Simulation summary

Within r²SCAN, triclinic Sr4Ca4Ti3Ge5O24 (space group P1, no. 1) is found to have a mass per unit volume of 5.27 g cm⁻³, a ΔE vs. competing phases of 43 meV atom⁻¹ and a cohesive energy of 5.74 eV per atom.
rhombohedral MnV2S3 (space group R-3c, no. 167) was studied in r²SCAN, where its mass per unit volume equals 4.35 g cm⁻³, its ΔE vs. competing phases equals 19 meV atom⁻¹ and its cohesive energy equals 4.81 eV per atom.
β-Fe2O(PO4) (space group I41/amd) was studied in HSE, where its mass per unit volume equals 4.13 g cm⁻³. In the lab, Fe2O(PO4) (α, Pnma) shows a density of 4.039 g/cm³ (single crystal).
monoclinic ZnCr2ZrSe6 (space group P2/m, no. 10) was studied in r2SCAN+rVV10, where its mass per unit volume equals 5.50 g cm⁻³, its ΔE vs. competing phases equals 13 meV atom⁻¹ and its cohesive energy equals 4.20 eV per atom.